Calculated properties

[r2SCAN] Ba3Si4Se (space group Pnma): density = 3.96 g/cm³, energy above competing phases = 31 meV/atom, cohesive energy = 4.33 eV/atom
[PBEsol] WC-type niobium nitride (space group P-6m2): density = 8.33 g/cm³, energy above competing phases = -90 meV/atom, states at Fermi level = 0.11 per eV per atom [expt.: NbN (δ, cubic, B1 (rock-salt), Fm-3m): density = 8.47 g/cm³ (calculated from X-ray lattice constants)]
[r²SCAN+rVV10] Bi2Sc3SbO12 (space group Cmmm): density = 6.42 g/cm³, cohesive energy = 5.35 eV/atom
[r2SCAN] Mg17Zn5Ga2Se24 (space group Pm): density = 3.76 g/cm³, energy above competing phases = 59 meV/atom, cohesive energy = 3.36 eV/atom
[r²SCAN+rVV10] LiMoAsO6 (space group P42nm): density = 5.10 g/cm³, cohesive energy = 4.92 eV/atom [expt.: LiMoAsO6 (Pna21): density = 4.43 g/cm³ (X-ray density)]
[r2SCAN] YRu2Al2B (space group P4/mmm): density = 6.23 g/cm³, energy above competing phases = 3 meV/atom, cohesive energy = 5.71 eV/atom, states at Fermi level = 0.39 per eV per atom
[r²SCAN+rVV10] MgZn8As2Se4S2 (space group Imm2): density = 4.92 g/cm³, energy above competing phases = 78 meV/atom, cohesive energy = 2.94 eV/atom
[r²SCAN+rVV10] Cs2YCuP2 (space group P-4m2): density = 4.63 g/cm³, energy above competing phases = 132 meV/atom, cohesive energy = 3.63 eV/atom
[r²SCAN+rVV10] Sr3Ag2S4 (space group R-3m): density = 4.61 g/cm³, energy above competing phases = 0 meV/atom, cohesive energy = 4.40 eV/atom
[PBEsol] Sr3NTe (space group Pm-3m): density = 4.94 g/cm³, energy above competing phases = 111 meV/atom, states at Fermi level = 0.42 per eV per atom
[r2SCAN] Zr2Ti2C3 (space group C2/m): density = 5.56 g/cm³, energy above competing phases = 15 meV/atom, cohesive energy = 7.15 eV/atom, states at Fermi level = 0.38 per eV per atom
[r2SCAN] NaGdIn11Al3F24 (space group Cmmm): density = 4.81 g/cm³, energy above competing phases = 168 meV/atom, cohesive energy = 4.19 eV/atom
[r2SCAN] Ti3O (space group Pmma): density = 4.96 g/cm³, energy above competing phases = -20 meV/atom, cohesive energy = 5.75 eV/atom, states at Fermi level = 0.45 per eV per atom
[r2SCAN] rock salt hafnium carbide (space group Fm-3m), spin polarisation off: density = 12.66 g/cm³, cohesive energy = 8.07 eV/atom, states at Fermi level = 0.115 per eV per atom [expt.: HfC (cubic, Fm-3m): cohesive energy = 8.05 eV per atom (atomization energy from thermochemical data at 298 K); HfC (face-centred cubic, Fm-3m): density = 12.7 g/cm³ (theoretical density)]
[r2SCAN] LuH (space group Fm-3m): density = 10.83 g/cm³, cohesive energy = 3.63 eV/atom, states at Fermi level = 0.673 per eV per atom
[r2SCAN] Rb3Nb8O12 (space group P4mm): density = 5.65 g/cm³, energy above competing phases = 32 meV/atom, cohesive energy = 6.16 eV/atom, states at Fermi level = 0.27 per eV per atom
[r2SCAN] CaGe3Se6 (space group R3): density = 4.61 g/cm³, energy above competing phases = 86 meV/atom, cohesive energy = 3.51 eV/atom
[r2SCAN] 8H-silicon carbide: density = 3.22 g/cm³, cohesive energy = 6.44 eV/atom [expt.: SiC (phase not stated): density = 3.16 g/cm³ (ceramic, 293 K, sintered), cohesive energy = 6.14 eV per atom (heat of vaporization)]
[r²SCAN+rVV10] PdSiSe (space group P213): density = 6.70 g/cm³, cohesive energy = 4.42 eV/atom
[r2SCAN] L21 Ni2MnIn: density = 8.69 g/cm³, energy above competing phases = 51 meV/atom, cohesive energy = 3.93 eV/atom, states at Fermi level = 0.86 per eV per atom
[r²SCAN+rVV10] Ba2RhGa (space group R3m): density = 5.12 g/cm³, energy above competing phases = 22 meV/atom, cohesive energy = 3.79 eV/atom, states at Fermi level = 0.94 per eV per atom
[r2SCAN] Os2GaAl3 (space group C2): density = 10.59 g/cm³, energy above competing phases = 21 meV/atom, cohesive energy = 5.49 eV/atom
[r²SCAN+rVV10] Ge12Sb (space group C2/m): density = 5.35 g/cm³, energy above competing phases = 67 meV/atom, cohesive energy = 3.90 eV/atom, states at Fermi level = 0.03 per eV per atom
[r2SCAN] Sc2WAl3 (space group R-3m): density = 5.44 g/cm³, energy above competing phases = 27 meV/atom, cohesive energy = 4.86 eV/atom, states at Fermi level = 0.48 per eV per atom